Computed values

(0001)-oriented wurtzite AlN between shorted (111)-oriented platinum electrodes, 8 cation planes thick, fcc Pt strained to fit the film, abrupt single-domain model, with 1 N removed and 1 O added for each outermost cation at its top interface, at the top electrode by RPBE on r2SCAN+rVV10 geometries (remark: the same calculation in r2SCAN+rVV10 missed its lab check; an electrode reconstructed; includes any change in the interface's bonding) → change in the electron barrier on polarization switching (pointing away from the electrode minus toward it) 1.85 eV
a shorted capacitor of polar (Pca21) Hf0.5Zr0.5O2 (001) between Ta-ended TaN(111) electrodes, 8 cation planes thick, ordered alloy, rock-salt TaN strained to fit the film, abrupt single-domain model, polarization counted from cubic fluorite, with 1/2 O removed and 1/2 N added for each outermost cation at its top interface, at the bottom electrode by r2SCAN+rVV10 (remark: this method missed its lab check; an electrode reconstructed; a band edge is near the Fermi level in r2SCAN+rVV10, so carriers may spill into the film; electrons in the film probably pin an interface's barrier; includes any change in the interface's bonding) → change in the electron barrier on polarization switching (pointing away from the electrode minus toward it) -0.91 eV
shorted metal-ferroelectric-metal structure of Pca2_1 Hf0.5Zr0.5O2(001) with W(110) as top and bottom electrodes, 8 cation planes thick, ordered alloy, bcc W strained to fit the film, single domain, polarization counted from cubic fluorite, with Si in place of all the outermost cations at its top interface, at the bottom electrode by PBEsol on r2SCAN+rVV10 geometries (remark: the same calculation in r2SCAN+rVV10 missed its lab check; an interface reacted; includes any change in the interface's bonding) → change in the electron barrier on polarization switching (pointing away from the electrode minus toward it) -0.52 eV
short-circuited TiN(111)/wz-Al0.67Sc0.33N(0001)/TiN(111) heterostructure with each electrode terminated by its Ti plane, 8 cation planes thick, ordered alloy with zigzag chains of the rarer cation, rock-salt TiN strained to fit the film, single domain, with Ga in place of all the outermost cations at its top interface, at the top electrode by PBEsol with a finer k-mesh on r2SCAN+rVV10 geometries (remark: the same calculation in r2SCAN+rVV10 missed its lab check; the electrode is strained by up to 5.6%; an interface reacted; carriers spilled into the film in r2SCAN+rVV10, so barriers and fields reflect a pinned band edge, not the interface; includes any change in the interface's bonding) → change in the electron barrier on polarization switching (pointing away from the electrode minus toward it) -1.18 eV
a shorted capacitor of polar (Pca21) Hf0.5Zr0.5O2 (001) between O-ended IrO2(100) electrodes, 8 cation planes thick, ordered alloy, rutile IrO2 strained to fit the film, abrupt single-domain model, polarization counted from cubic fluorite, with 1/2 O removed for each outermost cation at its top interface, at the bottom electrode by TASK on r2SCAN+rVV10 geometries (remark: the same calculation in r2SCAN+rVV10 missed its lab check; an electrode reconstructed; includes any change in the interface's bonding) → change in the electron barrier on polarization switching (pointing away from the electrode minus toward it) 2.35 eV